When HfCo3P2 (P6/mmm) is calculated with PET-OMat-S (machine-learned potential), the volume per atom is 12.3 Å^3/atom. When ordered Ge<sub>0.3125</sub>Si<sub>0.6875</sub> (Pm, monoclinic) (ε<sub>biax</sub> = +2% in the (010) plane) is calculated with PET-OMAD-S (machine-learned potential), the elastic strain energy is 8.997 meV atom⁻¹ and the mean in-plane stress (negative in compression) is 3.376 GPa.